AlH(acac) adsorbed on Al-terminated Ni2Al3(10-11) (acac: acetylacetonate) was studied in rev-vdW-DF2, where its minimum Al(ads)-Al(surf) bond distance equals 2.72 Å, its d_min(O–Al), adsorbate O to surface Al equals 1.87 Å, its d_min(C–Al), adsorbate C to surface Al equals 2.14 Å, its longest C-C bond length in the adsorbate equals 1.52 Å, its maximum Al–O bond distance in the adsorbate equals 1.91 Å and its maximum C–O bond distance in the adsorbate equals 1.50 Å.